Calculated properties

Crystal	Space group	System	Theory	Magnetic moment of Cr in the lowest-energy state [μ_B]
hafnium diboride	P6/mmm	migration of the Cr interstitial	PBEsol on r²SCAN geometries	0.95